Crystal	Symmetry	System	Theory	Energy relative to the unstrained cell [meV/atom]	Mean in-plane stress, positive in tension [GPa]
HfSnSi2O8	I-4m2	+1% biaxial strain parallel to (110)	DFT (PBEsol)	2.094	3.114